Compound; Space group; Method; E − E(R3m) [meV per atom]
rock-salt SiC; Fm-3m, cubic; PET-OMat-S (machine-learned potential); 753.0